Calculated properties

* gaseous Pt(cyclo[CH2CH2CHCHCH2CHCHCH])(CH3)2: ωB97X-D3(BJ) dipole moment 3.62 D
* gaseous MoH(CH2CHCH2)CpCl(CO): ωB97X-D3(BJ) (remark: a species has a lower, rearranged form) dipole moment 5.84 D
* gaseous AlH3(py), name: trihydrido(pyridine)aluminium: ωB97M-V without VV10//ωB97X-D3(BJ) dipole moment 7.38 D
* gaseous WHF3: PBE0-D3(BJ) dipole moment 0.77 D, HOMO energy -6.55 eV, calculated HOMO-LUMO gap 4.62 eV, zero-point energy 30.7 kJ/mol, standard entropy at 298 K 339 J/(mol K), harmonic wavenumber of the strongest infrared band 690 cm-1
* gaseous Ge(NMe2)2(OH)2: PBE0-D3(BJ) dipole moment 0.14 D, HOMO energy -6.28 eV, calculated HOMO-LUMO gap 5.82 eV, zero-point energy 505.3 kJ/mol, standard entropy at 298 K 483 J/(mol K), harmonic wavenumber of the strongest infrared band 2977 cm-1
* Sn + Lu system (two neutral atoms in free space), lowest state found, a positive value means Lu is the positive end of the dipole: scalar-relativistic r²SCAN dipole moment (2.6 Å apart) 2.54 D
* Sn + Au system (two neutral atoms in free space), lowest state found, a positive value means Au is the positive end of the dipole: scalar-relativistic r²SCAN dipole moment (1.5 Å apart) -0.35 D, dipole moment (1.6 Å apart) -0.12 D, dipole moment (1.8 Å apart) 0.08 D, dipole moment (2 Å apart) 0.04 D, dipole moment (2.2 Å apart) -0.21 D, dipole moment (2.4 Å apart) -0.64 D
* Ne + La system (two neutral atoms in free space), lowest state found, a positive value means La is the positive end of the dipole: scalar-relativistic r²SCAN dipole moment (0.5 Å apart) -0.10 D, dipole moment (0.6 Å apart) 3.94 D, dipole moment (0.7 Å apart) 5.20 D, dipole moment (0.8 Å apart) 4.36 D, dipole moment (0.9 Å apart) 3.27 D, dipole moment (1 Å apart) 2.12 D
* gaseous AlFI2, name: fluorodiiodoaluminium: ωB97M-V without VV10//ωB97X-D3(BJ) dipole moment 0.98 D
* Cd + Lu system (two neutral atoms in free space), lowest state found, a positive value means Lu is the positive end of the dipole: scalar-relativistic r²SCAN dipole moment (0.4 Å apart) 4.92 D, dipole moment (0.45 Å apart) 0.39 D, dipole moment (0.5 Å apart) 1.57 D, dipole moment (0.6 Å apart) 4.40 D, dipole moment (0.7 Å apart) 4.75 D, dipole moment (0.8 Å apart) 4.74 D
* gaseous SnCl3(OiPr), name: trichloro(isopropoxo)tin: ωB97M-V without VV10//ωB97X-D3(BJ) dipole moment 2.19 D
* Rb + Ir system (two neutral atoms in free space), lowest state found, a positive value means Ir is the positive end of the dipole: scalar-relativistic r²SCAN dipole moment (1.4 Å apart) 0.08 D, dipole moment (1.5 Å apart) -0.45 D, dipole moment (1.6 Å apart) -1.07 D, dipole moment (1.8 Å apart) -2.45 D, dipole moment (2 Å apart) -5.79 D, dipole moment (2.2 Å apart) -6.53 D
* gaseous TaHCp2: ωB97X-D3(BJ) dipole moment 1.90 D
* gaseous TeI4, name: tellurium tetraiodide: ωB97M-V without VV10//ωB97X-D3(BJ) dipole moment 1.07 D
* Cr + Tl system (two neutral atoms in free space), lowest state found, a positive value means Tl is the positive end of the dipole: scalar-relativistic r²SCAN dipole moment (1.3 Å apart) -0.16 D, dipole moment (1.4 Å apart) -2.60 D, dipole moment (1.5 Å apart) -2.95 D, dipole moment (1.6 Å apart) -0.43 D, dipole moment (1.8 Å apart) -0.81 D, dipole moment (2 Å apart) -1.11 D
* F + Cd system (two neutral atoms in free space), lowest state found, a positive value means Cd is the positive end of the dipole: scalar-relativistic r²SCAN dipole moment (1.8 Å apart) 2.45 D
* gaseous V(iPr)Cl3, name: trichloro(isopropyl)vanadium: ωB97M-V without VV10//ωB97X-D3(BJ) dipole moment 3.01 D
* Li + S system (two neutral atoms in free space), lowest state found, a positive value means S is the positive end of the dipole: scalar-relativistic r²SCAN dipole moment (0.25 Å apart) -0.95 D, dipole moment (0.3 Å apart) -0.53 D, dipole moment (0.35 Å apart) -0.29 D, dipole moment (0.4 Å apart) -0.11 D, dipole moment (0.45 Å apart) 0.06 D, dipole moment (0.5 Å apart) 0.21 D
* gaseous SnMeCl3: PBE0-D3(BJ) dipole moment 3.33 D, HOMO energy -9.09 eV, calculated HOMO-LUMO gap 7.03 eV, zero-point energy 104.6 kJ/mol, standard entropy at 298 K 386 J/(mol K), harmonic wavenumber of the strongest infrared band 384 cm-1
* gaseous MoH(SiHF2)Cp2: ωB97X-D3(BJ) dipole moment 5.05 D
* gaseous SiCl3N(CH3)2: PBE0-D3(BJ) dipole moment 2.53 D, HOMO energy -7.22 eV, calculated HOMO-LUMO gap 6.89 eV, zero-point energy 233.0 kJ/mol, standard entropy at 298 K 412 J/(mol K)
* gaseous HfCpBr3: PBE0-D3(BJ) dipole moment 4.04 D, HOMO energy -7.74 eV, calculated HOMO-LUMO gap 5.85 eV, zero-point energy 229.1 kJ/mol, standard entropy at 298 K 467 J/(mol K), harmonic wavenumber of the strongest infrared band 844 cm-1
* an isolated pair of neutral N and As atoms, lowest electronic state found, positive if the As end is positive: scalar-relativistic r²SCAN dipole moment (1.5 Å apart) 2.91 D
* Ba + Ir system (two neutral atoms in free space), lowest state found, a positive value means Ir is the positive end of the dipole: scalar-relativistic r²SCAN dipole moment (1.5 Å apart) -4.98 D, dipole moment (1.6 Å apart) -5.26 D, dipole moment (1.8 Å apart) -5.83 D, dipole moment (2 Å apart) -6.43 D, dipole moment (2.2 Å apart) -7.10 D
* Ga + Re system (two neutral atoms in free space), lowest state found, a positive value means Re is the positive end of the dipole: scalar-relativistic r²SCAN dipole moment (1.4 Å apart) 0.35 D, dipole moment (1.5 Å apart) 0.59 D, dipole moment (1.6 Å apart) 0.75 D, dipole moment (1.8 Å apart) 0.91 D, dipole moment (2 Å apart) 0.91 D, dipole moment (2.2 Å apart) 0.86 D
* gaseous BiI2: PBE0-D3(BJ) dipole moment 2.57 D, HOMO energy -6.06 eV, calculated HOMO-LUMO gap 2.61 eV, zero-point energy 2.4 kJ/mol, standard entropy at 298 K 353 J/(mol K), harmonic wavenumber of the strongest infrared band 174 cm-1
* gaseous InCl2(SMe): PBE0-D3(BJ) dipole moment 2.68 D, HOMO energy -7.65 eV, calculated HOMO-LUMO gap 5.31 eV, zero-point energy 108.0 kJ/mol, standard entropy at 298 K 397 J/(mol K), harmonic wavenumber of the strongest infrared band 376 cm-1
* gaseous Ir(CH3O)(CO)2: ωB97X-D3(BJ) dipole moment 1.56 D
* gaseous GeCl3(OiPr): PBE0-D3(BJ) dipole moment 2.04 D, HOMO energy -8.72 eV, calculated HOMO-LUMO gap 6.89 eV, zero-point energy 269.9 kJ/mol, standard entropy at 298 K 449 J/(mol K), harmonic wavenumber of the strongest infrared band 999 cm-1
* gaseous Zr(NMe2)4(C2H4): PBE0-D3(BJ) dipole moment 0.21 D, HOMO energy -5.71 eV, calculated HOMO-LUMO gap 5.43 eV, zero-point energy 989.1 kJ/mol, standard entropy at 298 K 719 J/(mol K), harmonic wavenumber of the strongest infrared band 2958 cm-1
* B + Xe system (two neutral atoms in free space), lowest state found, a positive value means Xe is the positive end of the dipole: scalar-relativistic r²SCAN dipole moment (0.45 Å apart) 2.84 D, dipole moment (0.5 Å apart) 3.04 D, dipole moment (0.6 Å apart) 1.51 D, dipole moment (0.7 Å apart) -1.50 D, dipole moment (0.8 Å apart) -0.49 D, dipole moment (0.9 Å apart) 0.22 D
* an isolated pair of neutral Ni and Re atoms, lowest electronic state found, positive if the Re end is positive: scalar-relativistic r²SCAN dipole moment (1.4 Å apart) 1.46 D, dipole moment (1.5 Å apart) 1.24 D, dipole moment (1.6 Å apart) 0.98 D, dipole moment (1.8 Å apart) 0.49 D, dipole moment (2 Å apart) 0.16 D